DFT results

Crystal	Symmetry	Case	Functional	Computed E_gap [eV]
RbKPb2P2	P3m1	lattice fixed to that of RbKPb2As2	LDA+SOC	0.40
Ba2PbMnO6	P-3m1	spins parallel	DFT-HSE06	2.90
Mn2FeSn	P4/mmm	lattice fixed to that of Mn2FeGe	DFT-PBEsol	0.00
BeMg3S2Se2	R3m	(10-10) biaxial strain, ε = -0.75%	TASK	4.37
NiGe4	P3_121	-	MS0	0.00
GaAsS4	I-4	-	DFT-HSE06	3.05
C5H4N2O3Se2	P-1	at 2 GPa	HSE06+D3	2.90
Pt6Cu8SnPb	P-1	-1% biaxial strain in the (001) plane	DFT-HSE06	0.00
BaPt2P	I4_1/amd	(110)-plane biaxial strain: +4.5%, cell clamped out of plane	DFT-HSE06	0.00
AgNaAl2Te4	I-4	-	DFT-HSE06	2.39
Pt5NiPd4	P4/mmm	-	DFT (LDA)	0.00
CaLaCu2Si4	Amm2	-	N12	0.00